DFT results

When TiSbTe4 (C2/m) is calculated with r2SCAN+rVV10 (remark: metallic, and in good metals electrons carry most of the heat), the bulk modulus divided by modulus of rigidity is 2.25, the longitudinal acoustic velocity is 2.85 km s⁻¹, the speed of sound (transverse waves) is 1.50 km s⁻¹, the Debye sound velocity v_D is 1.68 km s⁻¹, the Debye temperature θ_D is 161 K and the minimal lattice thermal conductivity (k_min) is 0.34 W/(m·K).
When BaPdO2 (Cmcm) is calculated with r²SCAN, the bulk modulus divided by modulus of rigidity is 2.91, the longitudinal acoustic velocity is 4.35 km s⁻¹, the speed of sound (transverse waves) is 2.11 km s⁻¹, the Debye sound velocity v_D is 2.38 km s⁻¹, the Debye temperature θ_D is 265 K and the minimal lattice thermal conductivity (k_min) is 0.67 W/(m·K).
We ran r²SCAN on Y3Mg3Pt2Au (P-62m) (remark: metallic, and in good metals electrons carry most of the heat) and found that its bulk modulus divided by modulus of rigidity is 3.85, its longitudinal acoustic velocity is 3.84 km s⁻¹, its speed of sound (transverse waves) is 1.68 km s⁻¹, its Debye sound velocity v_D is 1.90 km s⁻¹, its Debye temperature θ_D is 203 K and its minimal lattice thermal conductivity (k_min) is 0.52 W/(m·K).
When CsCu4Se3 (P4/mmm) is calculated with r²SCAN (remark: metallic, and in good metals electrons carry most of the heat), the bulk modulus divided by modulus of rigidity is 2.63, the longitudinal acoustic velocity is 3.25 km s⁻¹, the speed of sound (transverse waves) is 1.63 km s⁻¹, the Debye sound velocity v_D is 1.83 km s⁻¹, the Debye temperature θ_D is 197 K and the minimal lattice thermal conductivity (k_min) is 0.48 W/(m·K).
We ran r²SCAN on Pt3Se4 (Fd-3m) (remark: metallic, and in good metals electrons carry most of the heat) and found that its bulk modulus divided by modulus of rigidity is 3.70, its longitudinal acoustic velocity is 3.96 km s⁻¹, its speed of sound (transverse waves) is 1.76 km s⁻¹, its Debye sound velocity v_D is 1.99 km s⁻¹, its Debye temperature θ_D is 215 K and its minimal lattice thermal conductivity (k_min) is 0.55 W/(m·K).
When EuNi2P4 (Fddd) is calculated with r²SCAN (remark: metallic, and in good metals electrons carry most of the heat), the bulk modulus divided by modulus of rigidity is 2.09, the longitudinal acoustic velocity is 5.76 km s⁻¹, the speed of sound (transverse waves) is 3.11 km s⁻¹, the Debye sound velocity v_D is 3.48 km s⁻¹, the Debye temperature θ_D is 408 K and the minimal lattice thermal conductivity (k_min) is 1.0 W/(m·K).
We ran r²SCAN on Mg2(PO4)Cl (Pna21) and found that its bulk modulus divided by modulus of rigidity is 2.12, its longitudinal acoustic velocity is 6.84 km s⁻¹, its speed of sound (transverse waves) is 3.68 km s⁻¹, its Debye sound velocity v_D is 4.11 km s⁻¹, its Debye temperature θ_D is 520 K and its minimal lattice thermal conductivity (k_min) is 1.4 W/(m·K).
When Mg6PtGa2 (P-62m) is calculated with r²SCAN (remark: metallic, and in good metals electrons carry most of the heat), the bulk modulus divided by modulus of rigidity is 1.73, the longitudinal acoustic velocity is 4.65 km s⁻¹, the speed of sound (transverse waves) is 2.65 km s⁻¹, the Debye sound velocity v_D is 2.95 km s⁻¹, the Debye temperature θ_D is 329 K and the minimal lattice thermal conductivity (k_min) is 0.78 W/(m·K).
When HfTi5 (P-62m) is calculated with r²SCAN (remark: metallic, and in good metals electrons carry most of the heat), the bulk modulus divided by modulus of rigidity is 2.29, the longitudinal acoustic velocity is 5.35 km s⁻¹, the speed of sound (transverse waves) is 2.81 km s⁻¹, the Debye sound velocity v_D is 3.15 km s⁻¹, the Debye temperature θ_D is 356 K and the minimal lattice thermal conductivity (k_min) is 0.88 W/(m·K).
We ran r²SCAN on Mn2Ti3S8 (C2/m) and found that its bulk modulus divided by modulus of rigidity is 1.89, its longitudinal acoustic velocity is 5.39 km s⁻¹, its speed of sound (transverse waves) is 3.01 km s⁻¹, its Debye sound velocity v_D is 3.35 km s⁻¹, its Debye temperature θ_D is 373 K and its minimal lattice thermal conductivity (k_min) is 0.89 W/(m·K).
When MnIr5 (Amm2) is calculated with r²SCAN (remark: metallic, and in good metals electrons carry most of the heat), the bulk modulus divided by modulus of rigidity is 2.23, the longitudinal acoustic velocity is 5.01 km s⁻¹, the speed of sound (transverse waves) is 2.65 km s⁻¹, the Debye sound velocity v_D is 2.97 km s⁻¹, the Debye temperature θ_D is 366 K and the minimal lattice thermal conductivity (k_min) is 0.99 W/(m·K).
We ran r²SCAN on HfMnIn5 (P4/mmm) (remark: metallic, and in good metals electrons carry most of the heat) and found that its bulk modulus divided by modulus of rigidity is 2.91, its longitudinal acoustic velocity is 3.34 km s⁻¹, its speed of sound (transverse waves) is 1.62 km s⁻¹, its Debye sound velocity v_D is 1.82 km s⁻¹, its Debye temperature θ_D is 193 K and its minimal lattice thermal conductivity (k_min) is 0.46 W/(m·K).
We ran r2SCAN+rVV10 on CdSeO3·H2O (Pnma) and found that its bulk modulus divided by modulus of rigidity is 2.11, its longitudinal acoustic velocity is 3.35 km s⁻¹, its speed of sound (transverse waves) is 1.80 km s⁻¹, its Debye sound velocity v_D is 2.01 km s⁻¹, its Debye temperature θ_D is 263 K and its minimal lattice thermal conductivity (k_min) is 0.75 W/(m·K).
We ran r²SCAN on AgIn(SO4)2 (C2/m) and found that its bulk modulus divided by modulus of rigidity is 1.97, its longitudinal acoustic velocity is 4.12 km s⁻¹, its speed of sound (transverse waves) is 2.27 km s⁻¹, its Debye sound velocity v_D is 2.53 km s⁻¹, its Debye temperature θ_D is 315 K and its minimal lattice thermal conductivity (k_min) is 0.85 W/(m·K).
We ran r²SCAN on Ca2Pt6SnB (R-3m) (remark: metallic, and in good metals electrons carry most of the heat) and found that its bulk modulus divided by modulus of rigidity is 2.60, its longitudinal acoustic velocity is 4.06 km s⁻¹, its speed of sound (transverse waves) is 2.05 km s⁻¹, its Debye sound velocity v_D is 2.29 km s⁻¹, its Debye temperature θ_D is 258 K and its minimal lattice thermal conductivity (k_min) is 0.65 W/(m·K).
When CrCl3 (C2/m) is calculated with r2SCAN+U+rVV10, the bulk modulus divided by modulus of rigidity is 1.71, the longitudinal acoustic velocity is 3.80 km s⁻¹, the speed of sound (transverse waves) is 2.18 km s⁻¹, the Debye sound velocity v_D is 2.42 km s⁻¹, the Debye temperature θ_D is 256 K and the minimal lattice thermal conductivity (k_min) is 0.57 W/(m·K). In the lab, CrCl3 (phase not stated) shows a Debye temperature of 100 K (measured at about half the Debye temperature).
When FeCoSn2 (P2/m) is calculated with r²SCAN (remark: metallic, and in good metals electrons carry most of the heat), the bulk modulus divided by modulus of rigidity is 1.84, the longitudinal acoustic velocity is 4.72 km s⁻¹, the speed of sound (transverse waves) is 2.65 km s⁻¹, the Debye sound velocity v_D is 2.94 km s⁻¹, the Debye temperature θ_D is 336 K and the minimal lattice thermal conductivity (k_min) is 0.82 W/(m·K).
We ran r2SCAN+rVV10 on Sr4GaP4 (P42/nmc) (remark: metallic, and in good metals electrons carry most of the heat) and found that its bulk modulus divided by modulus of rigidity is 1.93, its longitudinal acoustic velocity is 4.85 km s⁻¹, its speed of sound (transverse waves) is 2.69 km s⁻¹, its Debye sound velocity v_D is 2.99 km s⁻¹, its Debye temperature θ_D is 297 K and its minimal lattice thermal conductivity (k_min) is 0.63 W/(m·K).
When Sr2Pb2CuFeO6 (Pmc21) is calculated with r2SCAN+U, the bulk modulus divided by modulus of rigidity is 2.34, the longitudinal acoustic velocity is 4.11 km s⁻¹, the speed of sound (transverse waves) is 2.14 km s⁻¹, the Debye sound velocity v_D is 2.40 km s⁻¹, the Debye temperature θ_D is 286 K and the minimal lattice thermal conductivity (k_min) is 0.75 W/(m·K).
We ran r²SCAN on MgCrB4 (I-4m2) (remark: metallic, and in good metals electrons carry most of the heat) and found that its bulk modulus divided by modulus of rigidity is 1.01, its longitudinal acoustic velocity is 10.7 km s⁻¹, its speed of sound (transverse waves) is 7.00 km s⁻¹, its Debye sound velocity v_D is 7.68 km s⁻¹, its Debye temperature θ_D is 1131 K and its minimal lattice thermal conductivity (k_min) is 3.4 W/(m·K).
When YMn2GaC (Cmcm) is calculated with r²SCAN (remark: metallic, and in good metals electrons carry most of the heat), the bulk modulus divided by modulus of rigidity is 1.46, the longitudinal acoustic velocity is 5.41 km s⁻¹, the speed of sound (transverse waves) is 3.24 km s⁻¹, the Debye sound velocity v_D is 3.59 km s⁻¹, the Debye temperature θ_D is 431 K and the minimal lattice thermal conductivity (k_min) is 1.1 W/(m·K).
We ran r2SCAN+U on Cr3W(PO4)6 (P1) and found that its bulk modulus divided by modulus of rigidity is 1.31, its longitudinal acoustic velocity is 5.94 km s⁻¹, its speed of sound (transverse waves) is 3.66 km s⁻¹, its Debye sound velocity v_D is 4.04 km s⁻¹, its Debye temperature θ_D is 516 K and its minimal lattice thermal conductivity (k_min) is 1.4 W/(m·K).
When ScAg3Zn2 (P63/mmc) is calculated with r²SCAN (remark: metallic, and in good metals electrons carry most of the heat), the bulk modulus divided by modulus of rigidity is 3.15, the longitudinal acoustic velocity is 4.07 km s⁻¹, the speed of sound (transverse waves) is 1.92 km s⁻¹, the Debye sound velocity v_D is 2.16 km s⁻¹, the Debye temperature θ_D is 250 K and the minimal lattice thermal conductivity (k_min) is 0.66 W/(m·K).
We ran r²SCAN on BiSnTaO6 (P-31c) and found that its bulk modulus divided by modulus of rigidity is 2.25, its longitudinal acoustic velocity is 5.34 km s⁻¹, its speed of sound (transverse waves) is 2.82 km s⁻¹, its Debye sound velocity v_D is 3.15 km s⁻¹, its Debye temperature θ_D is 392 K and its minimal lattice thermal conductivity (k_min) is 1.1 W/(m·K).